Simulation summary

sodium gallium silicide (NaGaSi) (P6_3/mmc, no. 194), (11-20) facet, 8.2 Å thin film
functional: vdW-DF3-opt2
VBM depth below vacuum: 4.20 eV

Mg8SiSn3, film with its surfaces parallel to the (111) planes, approximately 12 Å thick, with Cd on the outermost Mg sites
functional: r2SCAN meta-GGA
VBM depth below vacuum: 3.84 eV

Ge2STe, freestanding sheet
functional: HSE06 hybrid DFT
remark: doubtful
VBM depth below vacuum: 4.40 eV

CdZnS2 (Pmc21), (110) surface, 10.2 Å film
functional: r2SCAN+D3(BJ)-ATM
VBM depth below vacuum: 6.15 eV

sodium lithium zinc selenide (NaLiZnSe2) (C2/m, no. 12), (110) facet, 7.6 Å thin film
functional: DFT (PBEsol)
VBM depth below vacuum: 5.27 eV

Tl2HgBr4 (C2/m), (100) surface, 11.8 Å film
functional: DFT (PBEsol)
VBM depth below vacuum: 5.93 eV

In5AsSb4 (I-4), (100) surface, 20.3 Å film
functional: DFT (PBEsol)
VBM depth below vacuum: 4.40 eV

Tl2CdGeS4 (100) surface (I-42m, no. 121), 11.5 Å thin film
functional: DFT-LDA
VBM depth below vacuum: 6.08 eV

CsAuSe2S (001) surface (C2/c, no. 15), 14.1 Å thin film
functional: DFT-LDA
VBM depth below vacuum: 5.05 eV

gallium aluminum selenide (GaAlSe3) (C2/m, no. 12), freestanding sheet, 2-layer slab
functional: rev-vdW-DF2
VBM depth below vacuum: 6.05 eV

silver gallium telluride (010) surface (P2_1/c, no. 14), 8.2 Å thin film
functional: HISS
VBM depth below vacuum: 5.93 eV

Ga4NP2Sb (11-20) surface (P3m1, no. 156), 5.7 Å thin film
functional: BLYP
VBM depth below vacuum: 4.65 eV

Na3LiWO5 (P-1), (110) surface, 8.7 Å film
functional: HSE06 hybrid DFT
VBM depth below vacuum: 5.97 eV

magnesium zinc oxide (MgZn4O5) (Immm, no. 71), (010) facet, 4.3 Å thin film
functional: HSE06 hybrid DFT
VBM depth below vacuum: 5.85 eV

SnGeTe2 (R3m, no. 160), freestanding sheet, number of layers: 1
functional: HSE12s
remark: doubtful
VBM depth below vacuum: 5.01 eV

bismuth indate (001) surface (Pnma, no. 62), 8.4 Å thin film
functional: r2SCAN meta-GGA
VBM depth below vacuum: 5.49 eV

lead dioxide (110) surface (C2/m, no. 12), 8.8 Å thin film
functional: optB86b-vdW
VBM depth below vacuum: 6.92 eV

francium lutetium sulfide (FrLuS2) (R-3m, no. 166), (11-20) facet, 4.0 Å thin film
functional: HSE06 hybrid DFT
VBM depth below vacuum: 5.54 eV

HfO2 (Pbcn), (001) surface, 10.4 Å film
functional: r2SCAN+D3(BJ)
VBM depth below vacuum: 6.87 eV

cesium lithium iodide (Cs2Li3I5) (C2/m, no. 12), (010) facet, 4.7 Å thin film
functional: HSE03+SOC
VBM depth below vacuum: 6.43 eV

Pb5S3Te2 (R-3m), (010) surface, 8.7 Å film
functional: DFT-LDA
VBM depth below vacuum: 4.89 eV

Sr2ScSbO6, film with its surfaces parallel to the (010) planes, approximately 11 Å thick, with Se on the outermost O sites
functional: DFT (PBEsol)
VBM depth below vacuum: 5.89 eV

In2Ga2BAs5 (100) surface (I-4m2, no. 119), 7.9 Å thin film
functional: DFT-LDA
VBM depth below vacuum: 4.70 eV

GdScO3 (P21/m), (010) surface, 7.7 Å film
functional: r2SCAN meta-GGA
VBM depth below vacuum: 4.98 eV